Simulation summary

[rev-vdW-DF2] single Ir_Si defect 3.2 Å beneath the Si-terminated Mo3Si(110) surface: vertical position of Ir above the clean surface's outermost atoms = -3.19 Å, deviation of the iridium atom from the regular lattice position = 0.04 Å, shortest d(Ir–Mo) = 2.68 Å, Ir Bader charge = -1.20 e, maximum host-atom displacement = 0.06 Å